Simulation summary

Calculations on a rutile cell of 12 TiO2 formula units with 4 Ti replaced with Al and 2 O atoms removed (lowest-energy configuration found, zero stress) with DFT-LDA (remark: not checked against measurements) yield an energy relative to 0.667 rutile TiO2 + 0.167 corundum Al2O3 of 287.9 meV per formula unit.